r2SCAN+D3(BJ) run on AlInS3 [R3m] (remark: doubtful: two programs disagree under rev-vdW-DF2) finished: calculated E_g (direct) = 2.219 eV
HSE03 run on tetragonal CuGaSnSe4 [I-4] finished: calculated E_g (direct) = 1.388 eV